Simulation summary

Q: What does r²SCAN give for a neutral missing B atom (site 1 of 2) in monoclinic InB4Sb5 (Cm, monoclinic) (30-atom supercell, referenced to the pure elements)?
A: The ΔE_f is -0.3 eV.

Task: estimate the WC result for the (010) face of orthorhombic Mg2Ir2Al (Immm, orthorhombic) (8.3 Å thin film).
Answer: workfunction 4.0 eV